Calculated properties

r²SCAN, initial state alone run on LaMgPd [P-62m], element: Pd finished: average Pd 3d5/2 binding energy in the initial-state approximation = 335.88 eV, initial-state ΔEB of Pd 3d5/2 (max − min over sites) = 0.18 eV